Task: estimate the r²SCAN result for elpasolite Cs2KAlF6.
Answer: crystallographic density D_x 4.25 g/cc, E_hull (compound itself excluded from the hull) -34 meV per atom and cohesive energy (E_coh) 4.57 eV atom⁻¹

Q: What does GGA-PBE give for La2CI2 in P-3m1?
A: The net magnetization is 0.00 μB per atom.

Task: estimate the GGA-PBE result for V5C2H4 in I4/mmm.
Answer: modulus of rigidity (G) 116 GPa and modulus of elasticity 296 GPa

Q: What does r²SCAN+U give for Mn2O(BO3) in P21/c?
A: The mean atomic volume is 10.3 A^3/atom.